DFT results

## (101) surface of α-cristobalite SiO2 with 4.9 Q³ silanols/nm², band of the twist of CH2 bonded to C and Si (mixed with the rock of CH3 bonded to C; the lower in wavenumber of 2 such; one mode per cell) at the reacting site after the step O-H* + Si(nPr)(OMe)3 → O-Si(nPr)(OMe)2* + MeOH, lateral cell size 1.6 nm²
rev-vdW-DF2 results
remark: not checked against measurements; the product may have lower forms
infrared intensity per cell for polarization perpendicular to the surface: 4.7 km/mol